DFT results

With HSE06 hybrid DFT, we obtain for Y-site Ca (Ca(Y)) in Y3Al5O12 garnet a distance from the Ca atom to its nearest neighbour, O (charge +1) of 2.32 Å and a displacement of the Ca atom from the lattice site (charge +1) of 0.23 Å.